DFT results

When TlMnPuCl<sub>6</sub> in P-31c is calculated with r2SCAN+U, the enthalpy of formation is -1.89 eV per atom. We ran DFT (r2SCAN) on Ti<sub>4</sub>Sn<sub>2</sub>BN in P-3m1 and found that its enthalpy of formation is -0.86 eV per atom. When Ba<sub>2</sub>Pd<sub>3</sub>AuSn<sub>4</sub> in P-4m2 is calculated with DFT (r2SCAN), the enthalpy of formation is -0.72 eV per atom. We ran DFT (r2SCAN) on Sr2Ni6B in Fm-3m and found that its enthalpy of formation is 0.15 eV per atom. We ran r2SCAN+U on K<sub>6</sub>CoF<sub>8</sub> in R-3m and found that its enthalpy of formation is -2.84 eV per atom. When Zr<sub>3</sub>Ti<sub>3</sub>Sn<sub>2</sub>Si in P-62m is calculated with DFT (r2SCAN), the enthalpy of formation is -0.67 eV per atom. When V<sub>2</sub>FeRh<sub>3</sub> in Cmmm is calculated with DFT (r2SCAN), the enthalpy of formation is -0.39 eV per atom. We ran r2SCAN+rVV10 on Ba<sub>2</sub>Ca<sub>2</sub>BiSbS in I4mm and found that its enthalpy of formation is -1.60 eV per atom. When Ce<sub>2</sub>Co<sub>7</sub>B<sub>3</sub> in P6/mmm is calculated with DFT (r2SCAN), the enthalpy of formation is -0.30 eV per atom. When Sc<sub>2</sub>NiZn<sub>16</sub> in R3m is calculated with DFT (r2SCAN), the enthalpy of formation is -0.21 eV per atom. When Na<sub>2</sub>MnSiO<sub>4</sub>(CO<sub>3</sub>) in P2<sub>1</sub>/m is calculated with r2SCAN+U, the enthalpy of formation is -2.18 eV per atom. When MnSn<sub>2</sub>S<sub>4</sub> in Cmmm is calculated with DFT (r2SCAN), the enthalpy of formation is -0.55 eV per atom. We ran r2SCAN+rVV10 on TbDyCl<sub>3</sub> in C2/m and found that its enthalpy of formation is -2.24 eV per atom. We ran r2SCAN+rVV10 on Rb<sub>2</sub>CeNd<sub>2</sub>Se<sub>6</sub> in C2/m and found that its enthalpy of formation is -1.95 eV per atom. When Gd<sub>2</sub>H<sub>4</sub>Se in R-3m is calculated with DFT (r2SCAN), the enthalpy of formation is -1.10 eV per atom. When RhSbS in Pmn2<sub>1</sub> is calculated with DFT (r2SCAN), the enthalpy of formation is -0.65 eV per atom.